According to r²SCAN, tetragonal Pt6SnSb (P4/mmm) has a reflectivity at 450 nm of 59 %, a reflectivity at 550 nm of 63 %, a reflectivity at 633 nm of 57 % and a reflectivity at 650 nm of 57 %. According to r²SCAN, tetragonal LaMg11 (I41/amd) has a reflectivity at 450 nm of 77 %, a reflectivity at 550 nm of 74 %, a reflectivity at 633 nm of 78 % and a reflectivity at 650 nm of 78 %. According to r²SCAN, Zr2Pd2Cu (P4/mbm) has a reflectivity at 450 nm of 48 %, a reflectivity at 550 nm of 50 %, a reflectivity at 633 nm of 51 % and a reflectivity at 650 nm of 52 %. At the r²SCAN level, tetragonal WCo8 (I4/mmm) shows a reflectivity at 450 nm of 59 %, a reflectivity at 550 nm of 61 %, a reflectivity at 633 nm of 63 % and a reflectivity at 650 nm of 62 %. At the r²SCAN level, Mg3Au4Ga2 (C2/m) shows a reflectivity at 450 nm of 70 %, a reflectivity at 550 nm of 69 %, a reflectivity at 633 nm of 72 % and a reflectivity at 650 nm of 72 %. At the r²SCAN level, tetragonal Zr2IrGa8 (P4/mmm) shows a reflectivity at 450 nm of 51 %, a reflectivity at 550 nm of 55 %, a reflectivity at 633 nm of 55 % and a reflectivity at 650 nm of 55 %. According to r²SCAN, tetragonal LaIr4Ge6 (I-42m) has a reflectivity at 450 nm of 46 %, a reflectivity at 550 nm of 47 %, a reflectivity at 633 nm of 42 % and a reflectivity at 650 nm of 42 %. According to r²SCAN, Y6As3PS2 (C2/m) has a reflectivity at 450 nm of 31 %, a reflectivity at 550 nm of 25 %, a reflectivity at 633 nm of 23 % and a reflectivity at 650 nm of 22 %. At the r²SCAN level, orthorhombic LaIrCu4 (Cmmm) shows a reflectivity at 450 nm of 58 %, a reflectivity at 550 nm of 66 %, a reflectivity at 633 nm of 65 % and a reflectivity at 650 nm of 65 %. According to r²SCAN, trigonal Hf2TiRh3 (P-3m1) has a reflectivity at 450 nm of 36 %, a reflectivity at 550 nm of 32 %, a reflectivity at 633 nm of 41 % and a reflectivity at 650 nm of 46 %. According to r²SCAN, tetragonal Ni9Ge2S2 (I-4m2) has a reflectivity at 450 nm of 54 %, a reflectivity at 550 nm of 64 %, a reflectivity at 633 nm of 68 % and a reflectivity at 650 nm of 68 %. At the r²SCAN level, tetragonal La4Sn2O (I4/mmm) shows a reflectivity at 450 nm of 41 %, a reflectivity at 550 nm of 42 %, a reflectivity at 633 nm of 41 % and a reflectivity at 650 nm of 42 %.